Simulation summary

RbCrTe2O8 (space group P-3) | PET-OMat-S (machine-learned potential) | cell volume per atom 18 Å^3/atom
Nb5Mn4Co intermetallic (space group P4/mmm) | r2SCAN (remark: doubtful: it includes the strain energy of another functional's geometry) | ΔH_f 0.0 eV/atom
tin lead oxide SnPb2O4 (space group Pmc21) | MACE-MPA-0 (machine-learned potential) | cell volume per atom 19 Å^3/atom
ordered GaTe0.5S0.5 (space group P4/mmm), P = 3 GPa | r2SCAN (remark: doubtful) | electronic DOS in a window of about ±0.2 eV centered on the Fermi energy 0.316 states/eV per atom